formula & system & functional & remark & shortest I-Ti bond length between adsorbate and surface [angstrom] & shortest I-H···O hydrogen bond length, from adsorbate H to acceptor O [angstrom] & largest change in I-H bond length on adsorption [angstrom] \\
\hline
HI adsorbed at the bare (101) facet of anatase-phase TiO2 & non-dissociative adsorption, θ = 0.86 nm⁻² & r2SCAN+rVV10 & at best metastable, as a reacted form is lower in r2SCAN+rVV10 & 3.21 & 1.79 & 0.050 \\